DFT results

We ran GFN1-xTB (tight binding) on rhombohedral InB4NAs4 (space group R3m) (+2.4% (10-10) biaxial strain) and found that its lowest q = 0 optical phonon frequency ν_opt (minus sign if imaginary) is 54.50 cm-1. When tetragonal Ba2Sr2Cu intermetallic (space group P4/mmm) is calculated with DFT-PBEsol, the C33 is 28.27 GPa, the C44 is 8.72 GPa, the isotropically averaged Drude plasma energy is 2.322 eV, the basal-plane Drude plasma energy ħω_p is 2.334 eV, the bare c-axis plasma frequency ωp,c is 2.297 eV and the direction-averaged resistivity scaling figure of merit (ρ0λ) is 30.54 10⁻¹⁶ Ω m². When tetragonal ZrNbGe2Sb2 (space group P4mm) is calculated with DFT-PBEsol, the V/N is 19.6 Å³ per atom. We ran DFT-PBEsol on rhombohedral BiFeB2O6 (space group R-3) (remark: not the ground state; without LO-TO splitting) and found that its maximum zone-center phonon frequency (no LO-TO splitting) is 1210 cm-1.